Task: estimate the RPBE on rescaled r2SCAN geometries result for F diffusing interstitially in palladium silicide (Pd2Si) [P-62m] (remark: not checked against measurements).
Answer: diffusion barrier along [001] without ZPE correction 1.33 eV and migration energy E_m along [001] including r2SCAN ZPE 1.33 eV